Computed values

Task: estimate the CCSD(T)//ωB97X-D3(BJ) result for the gas-phase dissociative electron attachment e⁻ + TiH(NHMe)3 → TiH(NHMe)2 + NHMe⁻ (remark: not checked against measurements).
Answer: thermochemical threshold Eth(0 K) 3.46 eV